We ran HSE12s on Au9AgIn2 (P4/mmm) and found that its DOS near EF (about ±0.4 eV) is 0.257 states/eV per atom.
When a neutral gallium-on-yttrium antisite defect in Y2ScGaN4 (C2/m) (32-atom cell, from the pure elements) is calculated with r2SCAN, the E_f is 3.36 eV.
We ran HSE06+D3(BJ) on a neutral vacancy on the sulfur sublattice (site 2 of 4) in Zr3S4Te2 (P3m1) (36-atom cell) and found that its DOS near EF (about ±0.4 eV) is 0.219 states/eV per atom.
When a neutral arsenic-on-antimony antisite defect (next to 3 Al and 1 In) in In2Al2AsSb3 (P1) (32-atom cell) is calculated with HSE06, the calculated max. energy gap near EF is 0.791 eV and the calculated occupied-unoccupied gap is 0.791 eV.